Computed values

Fe2Pt5Zn (space group I4/mmm), spins alternating (001) planes by HSE12 (remark: doubtful: it includes the strain energy of another functional's geometry) => total energy with respect to the ferromagnetically initialised solution 10.30 meV per Fe atom
Cs₂FeF₆ (space group P3̄m1, trigonal), no spin by DFT-PBEsol (remark: doubtful) => total energy with respect to the ferromagnetically initialised solution 633.2 meV per Fe atom
Sr₂FeAsO₆ (space group I4/m, tetragonal), no spin by LDA+U (remark: doubtful: it includes the strain energy of another functional's geometry) => total energy with respect to the ferromagnetically initialised solution 2726 meV per Fe atom
LiFeI₄ (space group P2/m, monoclinic), spins alternating (001) planes by vdW-DF-cx (remark: doubtful: it includes the strain energy of another functional's geometry) => total energy with respect to the ferromagnetically initialised solution -19.30 meV per Fe atom